formula & symmetry & system & functional & remark & magnetic moment [μB/atom] \\
\hline
HfVBr6 & P-31m, #162 & spins up-up-down & rev-vdW-DF2+SOC & - & 0.12 \\
La6IrO12 & R-3 & +3% biaxial strain in the (0001) plane & LDA & - & 0.16 \\
Mn4VFeGe2N2 & I422, #97 & - & GGA-PBEsol & doubtful & 0.33 \\
TiZrVTe6 & Cm, #8 & - & HSE & - & 0.20 \\